PBEsol + harmonic transition-state theory on rescaled r²SCAN geometries and vibrations gives S hopping between interstitial positions in TiAl (P4/mmm) (in the fastest direction, along [001], under 1 bar of S2, as if the solution stayed dilute and no compound formed) (remark: not checked against measurements; run without spin, though r2SCAN would give the crystal moments; beyond the dilute limit, so only a formal value) a log10 P (permeability in atoms/m/s, T = 100 °C) of 0.5 and a log10 P (permeability in atoms/m/s, T = 400 °C) of 8.3.
RPBE + harmonic transition-state theory on rescaled r²SCAN geometries and vibrations gives H hopping between interstitial positions in Ti$_{2}$N (P4$_{2}$/mnm) (no tunneling, in the fastest direction, along [001], under 1 bar of H2, as if the solution stayed dilute and no compound formed) (remark: not checked against measurements; rough, as the barrier is comparable to kT; beyond the dilute limit, so only a formal value) a log10 P (permeability in atoms/m/s, T = 100 °C) of 21.8 and a log10 P (permeability in atoms/m/s, T = 400 °C) of 20.6.
r²SCAN + harmonic transition-state theory predicts that O hopping between interstitial positions in Al (Fm$\bar{3}$m) (under 1 bar each of H2O and H2, as if the solution stayed dilute and no compound formed) (remark: this method missed its lab check on diffusivities; beyond the dilute limit, so only a formal value) has a log10 P (permeability in atoms/m/s, T = 100 °C) of 20.7, a log10 P (permeability in atoms/m/s, T = 400 °C) of 20.9 and a log10 P (permeability in atoms/m/s, T = 800 °C) of 21.1.
RPBE + harmonic transition-state theory gives O hopping between interstitial positions in Ni (Fm$\bar{3}$m) (ferromagnetic, under 1 bar of O2, as if the solution stayed dilute and no compound formed) (remark: this method missed its lab check on diffusivities) a log10 P (permeability in atoms/m/s, T = 100 °C) of -2.3, a log10 P (permeability in atoms/m/s, T = 400 °C) of 6.8 and a log10 P (permeability in atoms/m/s, T = 800 °C) of 11.0.
r²SCAN+rVV10 + harmonic transition-state theory on rescaled r²SCAN geometries and vibrations gives N migration by the interstitial mechanism in RuAl (Pm-3m) (under 1 bar of N2, as if the solution stayed dilute and no compound formed) (remark: not checked against measurements) a log10 P (permeability in atoms/m/s, T = 100 °C) of -14.2, a log10 P (permeability in atoms/m/s, T = 400 °C) of 0.2 and a log10 P (permeability in atoms/m/s, T = 800 °C) of 7.0.
RPBE + harmonic transition-state theory on rescaled r²SCAN geometries and vibrations predicts that H hopping between interstitial positions in ScAl (Pm$\bar{3}$m) (no tunneling, under 1 bar of H2, as if the solution stayed dilute and no compound formed) (remark: not checked against measurements) has a log10 P (permeability in atoms/m/s, T = 100 °C) of 11.3, a log10 P (permeability in atoms/m/s, T = 400 °C) of 15.0 and a log10 P (permeability in atoms/m/s, T = 800 °C) of 16.7.
RPBE + harmonic transition-state theory on rescaled r²SCAN geometries and vibrations gives P hopping between interstitial positions in Rh (Fm$\bar{3}$m) (under 1 bar each of PH3 and H2, as if the solution stayed dilute and no compound formed) (remark: not checked against measurements; the small cell strains the saddle, raising its energy) a log10 P (permeability in atoms/m/s, T = 100 °C) of -12.2, a log10 P (permeability in atoms/m/s, T = 400 °C) of 3.5 and a log10 P (permeability in atoms/m/s, T = 800 °C) of 10.9.
PBEsol + harmonic transition-state theory on rescaled r²SCAN geometries and vibrations gives Cl hopping between interstitial positions in Ta (Im$\bar{3}$m) (under 1 bar of Cl2, as if the solution stayed dilute and no compound formed) (remark: not checked against measurements) a log10 P (permeability in atoms/m/s, T = 100 °C) of -19.2, a log10 P (permeability in atoms/m/s, T = 400 °C) of -2.9 and a log10 P (permeability in atoms/m/s, T = 800 °C) of 4.8.
r²SCAN+rVV10 + harmonic transition-state theory on rescaled r²SCAN geometries and vibrations gives H hopping between interstitial positions in Ti$_{2}$AlC (P6$_{3}$/mmc) (no tunneling, in the fastest direction, within the (001) plane, under 1 bar of H2, as if the solution stayed dilute and no compound formed) (remark: not checked against measurements; beyond the dilute limit, so only a formal value) a log10 P (permeability in atoms/m/s, T = 100 °C) of 18.1 and a log10 P (permeability in atoms/m/s, T = 400 °C) of 18.5.
r²SCAN + harmonic transition-state theory predicts that F hopping between interstitial positions in Ru (P6$_{3}$/mmc) (in the fastest direction, along [001], under 1 bar of F2, as if the solution stayed dilute and no compound formed) (remark: not checked against measurements; reaching this path from the most stable site may cost more) has a log10 P (permeability in atoms/m/s, T = 100 °C) of -32.6, a log10 P (permeability in atoms/m/s, T = 400 °C) of -10.2 and a log10 P (permeability in atoms/m/s, T = 800 °C) of 0.3.
r²SCAN + harmonic transition-state theory predicts that F hopping between interstitial positions in TaN (P$\bar{6}$m2) (in the fastest direction, along [001], under 1 bar each of HF and H2, as if the solution stayed dilute and no compound formed) (remark: not checked against measurements; a lower path may have been missed) has a log10 P (permeability in atoms/m/s, T = 100 °C) of -83.7, a log10 P (permeability in atoms/m/s, T = 400 °C) of -38.6 and a log10 P (permeability in atoms/m/s, T = 800 °C) of -17.6.
RPBE + harmonic transition-state theory on rescaled r²SCAN geometries and vibrations gives Br migration by the interstitial mechanism in Mo (Im-3m) (under 1 bar each of HBr and H2, as if the solution stayed dilute and no compound formed) (remark: not checked against measurements; the small cell strains the interstitial, raising its energy; the small cell strains the saddle, raising its energy; rough, as the barrier is comparable to kT) a log10 P (permeability in atoms/m/s, T = 100 °C) of -105.9, a log10 P (permeability in atoms/m/s, T = 400 °C) of -51.4 and a log10 P (permeability in atoms/m/s, T = 800 °C) of -26.1.
r²SCAN+rVV10 + harmonic transition-state theory on rescaled r²SCAN geometries and vibrations gives H hopping between interstitial positions in Ni$_{3}$Al (Pm$\bar{3}$m) (no tunneling, under 1 bar of H2, as if the solution stayed dilute and no compound formed) (remark: not checked against measurements; run without spin, though r2SCAN would give the crystal moments; beyond the dilute limit, so only a formal value) a log10 P (permeability in atoms/m/s, T = 100 °C) of 10.3, a log10 P (permeability in atoms/m/s, T = 400 °C) of 14.5 and a log10 P (permeability in atoms/m/s, T = 800 °C) of 16.5.
PBEsol + harmonic transition-state theory on rescaled r²SCAN geometries and vibrations gives I migration by the interstitial mechanism in Cu (Fm-3m) (at rest I takes a site of Cu and pushes that atom out, under 1 bar each of HI and H2, as if the solution stayed dilute and no compound formed) (remark: not checked against measurements; the small cell strains the interstitial, raising its energy; the small cell strains the saddle, raising its energy) a log10 P (permeability in atoms/m/s, T = 100 °C) of -78.0, a log10 P (permeability in atoms/m/s, T = 400 °C) of -35.4 and a log10 P (permeability in atoms/m/s, T = 800 °C) of -15.6.
r²SCAN + harmonic transition-state theory gives H hopping between interstitial positions in Ta$_{2}$C (P$\bar{3}$m1) (no tunneling, in the fastest direction, within the (001) plane, under 1 bar of H2, as if the solution stayed dilute and no compound formed) (remark: not checked against measurements; beyond the dilute limit, so only a formal value) a log10 P (permeability in atoms/m/s, T = 100 °C) of 14.8.
RPBE + harmonic transition-state theory on rescaled r²SCAN geometries and vibrations predicts that I migration by the interstitial mechanism in TiN (Fm-3m) (at rest I takes a site of N and pushes that atom out, under 1 bar each of HI and H2, as if the solution stayed dilute and no compound formed) (remark: not checked against measurements; the small cell strains the interstitial, raising its energy; the small cell strains the saddle, raising its energy; a lower path may have been missed) has a log10 P (permeability in atoms/m/s, T = 100 °C) of -223.2, a log10 P (permeability in atoms/m/s, T = 400 °C) of -116.1 and a log10 P (permeability in atoms/m/s, T = 800 °C) of -66.4.
PBEsol + harmonic transition-state theory on rescaled r²SCAN geometries and vibrations gives H migration by the interstitial mechanism in Nb2N (P-31m) (no tunneling, in the fastest direction, within the (001) plane, under 1 bar of H2, as if the solution stayed dilute and no compound formed) (remark: not checked against measurements; reaching this path from the most stable site may cost more; beyond the dilute limit, so only a formal value) a log10 P (permeability in atoms/m/s, T = 100 °C) of 13.3 and a log10 P (permeability in atoms/m/s, T = 400 °C) of 15.7.
PBEsol + harmonic transition-state theory on rescaled r²SCAN geometries and vibrations predicts that O hopping between interstitial positions in Ta$_{2}$N (P$\bar{3}$1m) (in the fastest direction, within the (001) plane, under 1 bar each of H2O and H2, as if the solution stayed dilute and no compound formed) (remark: not checked against measurements) has a log10 P (permeability in atoms/m/s, T = 100 °C) of -8.5, a log10 P (permeability in atoms/m/s, T = 400 °C) of 4.1 and a log10 P (permeability in atoms/m/s, T = 800 °C) of 10.1.
PBEsol + harmonic transition-state theory on rescaled r²SCAN geometries and vibrations gives H hopping between interstitial positions in V (Im$\bar{3}$m) (no tunneling, under 1 bar of H2, as if the solution stayed dilute and no compound formed) (remark: the same calculation in r2SCAN missed its lab check on activation energies; run without spin, though r2SCAN would give the crystal moments; rough, as the barrier is comparable to kT; beyond the dilute limit, so only a formal value) a log10 P (permeability in atoms/m/s, T = 100 °C) of 24.3, a log10 P (permeability in atoms/m/s, T = 400 °C) of 22.0 and a log10 P (permeability in atoms/m/s, T = 800 °C) of 21.0.
PBEsol + harmonic transition-state theory on rescaled r²SCAN geometries and vibrations predicts that F migration by the interstitial mechanism in NiAl (Pm-3m) (under 1 bar of F2, as if the solution stayed dilute and no compound formed) (remark: not checked against measurements) has a log10 P (permeability in atoms/m/s, T = 100 °C) of 11.7, a log10 P (permeability in atoms/m/s, T = 400 °C) of 14.6 and a log10 P (permeability in atoms/m/s, T = 800 °C) of 16.1.
PBEsol + harmonic transition-state theory on rescaled r²SCAN geometries and vibrations gives Br hopping between interstitial positions in Ir (Fm$\bar{3}$m) (under 1 bar each of HBr and H2, as if the solution stayed dilute and no compound formed) (remark: not checked against measurements; the small cell strains the interstitial, raising its energy; the small cell strains the saddle, raising its energy) a log10 P (permeability in atoms/m/s, T = 100 °C) of -155.7, a log10 P (permeability in atoms/m/s, T = 400 °C) of -78.7 and a log10 P (permeability in atoms/m/s, T = 800 °C) of -42.8.
PBEsol + harmonic transition-state theory on rescaled r²SCAN geometries and vibrations predicts that F hopping between interstitial positions in Mo$_{3}$Si (Pm$\bar{3}$n) (under 1 bar each of HF and H2, as if the solution stayed dilute and no compound formed) (remark: not checked against measurements) has a log10 P (permeability in atoms/m/s, T = 100 °C) of -51.6, a log10 P (permeability in atoms/m/s, T = 400 °C) of -20.7 and a log10 P (permeability in atoms/m/s, T = 800 °C) of -6.4.
PBEsol + harmonic transition-state theory on rescaled r²SCAN geometries and vibrations gives H migration by the interstitial mechanism in ZrN (Fm-3m) (no tunneling, under 1 bar of H2, as if the solution stayed dilute and no compound formed) (remark: not checked against measurements) a log10 P (permeability in atoms/m/s, T = 100 °C) of -15.8, a log10 P (permeability in atoms/m/s, T = 400 °C) of 0.0 and a log10 P (permeability in atoms/m/s, T = 800 °C) of 7.3.
r²SCAN+rVV10 + harmonic transition-state theory on rescaled r²SCAN geometries and vibrations predicts that O hopping between interstitial positions in Ru$_{2}$Al$_{3}$ (I4/mmm) (in the fastest direction, within the (001) plane, under 1 bar each of H2O and H2, as if the solution stayed dilute and no compound formed) (remark: not checked against measurements) has a log10 P (permeability in atoms/m/s, T = 100 °C) of 1.9, a log10 P (permeability in atoms/m/s, T = 400 °C) of 10.2 and a log10 P (permeability in atoms/m/s, T = 800 °C) of 14.1.
RPBE + harmonic transition-state theory on rescaled r²SCAN geometries and vibrations predicts that H hopping between interstitial positions in TiSi$_{2}$ (Fddd) (no tunneling, with a the shortest axis and c the longest, in the fastest direction, along [010], under 1 bar of H2, as if the solution stayed dilute and no compound formed) (remark: not checked against measurements) has a log10 P (permeability in atoms/m/s, T = 100 °C) of 4.7, a log10 P (permeability in atoms/m/s, T = 400 °C) of 11.3 and a log10 P (permeability in atoms/m/s, T = 800 °C) of 14.4.
r²SCAN + harmonic transition-state theory gives O hopping between interstitial positions in TiAl$_{3}$ (I4/mmm) (in the fastest direction, nearly isotropic, under 1 bar of O2, as if the solution stayed dilute and no compound formed) (remark: not checked against measurements; beyond the dilute limit, so only a formal value) a log10 P (permeability in atoms/m/s, T = 100 °C) of 43.8, a log10 P (permeability in atoms/m/s, T = 400 °C) of 32.2 and a log10 P (permeability in atoms/m/s, T = 800 °C) of 27.1.
PBEsol + harmonic transition-state theory on rescaled r²SCAN geometries and vibrations predicts that F hopping between interstitial positions in Pd$_{2}$Si (P$\bar{6}$2m) (in the fastest direction, along [001], under 1 bar of F2, as if the solution stayed dilute and no compound formed) (remark: not checked against measurements; beyond the dilute limit, so only a formal value) has a log10 P (permeability in atoms/m/s, T = 100 °C) of 9.6, a log10 P (permeability in atoms/m/s, T = 400 °C) of 13.5 and a log10 P (permeability in atoms/m/s, T = 800 °C) of 15.3.
r²SCAN+rVV10 + harmonic transition-state theory on rescaled r²SCAN geometries and vibrations gives C hopping between interstitial positions in Al$_{3}$Sc (Pm$\bar{3}$m) (under 1 bar each of CH4 and H2, as if the solution stayed dilute and no compound formed) (remark: not checked against measurements) a log10 P (permeability in atoms/m/s, T = 100 °C) of -22.3, a log10 P (permeability in atoms/m/s, T = 400 °C) of 0.3 and a log10 P (permeability in atoms/m/s, T = 800 °C) of 11.0.
PBEsol + harmonic transition-state theory on rescaled r²SCAN geometries and vibrations predicts that C hopping between interstitial positions in CoAl (Pm$\bar{3}$m) (under 1 bar each of CH4 and H2, as if the solution stayed dilute and no compound formed) (remark: not checked against measurements; run without spin, though r2SCAN would give the crystal moments) has a log10 P (permeability in atoms/m/s, T = 100 °C) of -40.4, a log10 P (permeability in atoms/m/s, T = 400 °C) of -10.0 and a log10 P (permeability in atoms/m/s, T = 800 °C) of 4.3.
PBEsol + harmonic transition-state theory on rescaled r²SCAN geometries and vibrations gives N hopping between interstitial positions in RhAl (Pm$\bar{3}$m) (under 1 bar each of NH3 and H2, as if the solution stayed dilute and no compound formed) (remark: not checked against measurements) a log10 P (permeability in atoms/m/s, T = 100 °C) of -26.5, a log10 P (permeability in atoms/m/s, T = 400 °C) of -4.1 and a log10 P (permeability in atoms/m/s, T = 800 °C) of 6.5.
r²SCAN + harmonic transition-state theory gives B hopping between interstitial positions in Ni$_{3}$Si (Pm$\bar{3}$m) (under 1 bar each of B2H6 and H2, as if the solution stayed dilute and no compound formed) (remark: not checked against measurements) a log10 P (permeability in atoms/m/s, T = 100 °C) of -3.8 and a log10 P (permeability in atoms/m/s, T = 400 °C) of 10.4.
r²SCAN+rVV10 + harmonic transition-state theory on rescaled r²SCAN geometries and vibrations gives Cl hopping between interstitial positions in Pt (Fm$\bar{3}$m) (under 1 bar of Cl2, as if the solution stayed dilute and no compound formed) (remark: not checked against measurements; run without spin, though r2SCAN would give the crystal moments; the small cell strains the interstitial, raising its energy; the small cell strains the saddle, raising its energy) a log10 P (permeability in atoms/m/s, T = 100 °C) of -67.4, a log10 P (permeability in atoms/m/s, T = 400 °C) of -29.5 and a log10 P (permeability in atoms/m/s, T = 800 °C) of -11.8.